Simulation summary

Q: What does HSE06 give for antisite sulfur on the silicon sublattice (S_Si) in CdAg4Si2S7 (Cc) (site 4a at 0.14 0.19 0.72) (remark: further charges may be stable)?
A: The (0/−2) level relative to the valence band maximum is 1.55 eV and the (0/−2) level's depth below the conduction band minimum is 0.83 eV.

Q: What does r²SCAN give for the (10-10) surface of LiSmGe (P-62m) (ending in Sm over Ge)?
A: The surface relaxation Δz of the outer Sm atoms (relative to the slab center, outward positive) is -0.12 angstrom.

Task: estimate the r2SCAN+rVV10 result for a random mixed crystal of Sb0.5Bi1.5S3 (Pnma).
Answer: average volume per atom 25.0 Å3/atom

Task: estimate the HSE06 result for the (001) surface of NaCuF3 (P21/c) (ending in Na over F, from the bulk band edges).
Answer: ionization energy 6.91 eV